Calculated properties

Compound & Case & Theory & Remark & C_Q(¹¹⁵In) [MHz] \\
\hline
amorphous InGaZnO4 of low density (4.75 g/cm³) & In atom (bonded to 5 O; 2.97 Å from the defect) at an O vacancy (charge +2; the missing O was bonded to 1 Ga and 2 Zn; nearest metals Ga at 2.5 Å, Zn at 2.8 Å, Zn at 2.9 Å, In at 3.0 Å and Ga at 3.7 Å) & LAK on r2SCAN geometries & such values missed their lab check, which had only other elements; a learned potential made the glass & -177 \\